DFT results

## HPbOBr (space group Pnma), (100) surface, 3.6 Å film
r2SCAN meta-GGA results
valence band maximum below the vacuum level: 6.20 eV

## NbMoS4 (space group C2/m), sheet, 2 layers
vdW-DF-C09 results
cleavage energy Ecl: 0.57 J/m^2

## orthorhombic PdNiSi2 (space group Pmn2_1, orthorhombic)
GGA-PBE results
lattice parameter a: 3.383 angstrom
lattice parameter b: 5.458 angstrom
c-axis length: 5.940 angstrom

## hexagonal HfGa (11-20) surface (space group P-6m2, hexagonal), 10.9 Å film
RPBE results
remark: doubtful: it includes the strain energy of another functional's geometry
surface formation energy: 1.25 J/m^2

## orthorhombic CaBi2 (001) surface (space group Cmcm, orthorhombic), 11.3 Å film
GGA-PBEsol results
work function φ: 3.81 eV

## hexagonal Mn2SbBi (space group P-6m2, hexagonal)
GGA-PBEsol results
remark: doubtful: it includes the strain energy of another functional's geometry
formation energy: 0.20 eV atom⁻¹

## AlBN2, (11-20) thin film, about 7 Å thick ({110} on the underlying cubic axes), with Sc for the outermost Al
GGA-PBEsol results
valence band maximum below the vacuum level: 3.10 eV

## wurtzite SiC (10-10) surface, 10.7 Å film, hydrogen-capped
HSE06@PBE results
theoretical smallest valence-to-conduction band gap at the same k-point: 4.068 eV
experiment: bulk SiC (cubic, F-43m): smallest direct gap = 6.0 eV (300 K)